Simulation summary

- Zr3SnO8 (P-43m), (100) surface: DFT (r2SCAN) surface energy 1.56 J/m2
- BiMg2InN4 (Pmn21, #31), (001) surface: DFT (r2SCAN) (remark: may be polar) surface energy 1.61 J/m2
- Lu2ZnSe4 (Fd-3m, #227), (311) surface: DFT (r2SCAN) surface energy 0.65 J/m2
- defect chalcopyrite HgGa2S4, (103) surface: DFT (r2SCAN) surface energy 0.54 J/m2
- γ-Nb5Si3, (10-11) surface: DFT (r2SCAN) surface energy 2.35 J/m2
- WC-type VN (P-6m2), (10-11) surface: DFT (r2SCAN) surface energy 3.28 J/m2
- Mo3Mn3B4 (Amm2), (013) surface: DFT (r2SCAN) surface energy 2.98 J/m2
- RbNbO(P2O7) (P21/c, #14), (001) surface: DFT (r2SCAN) surface energy 0.32 J/m2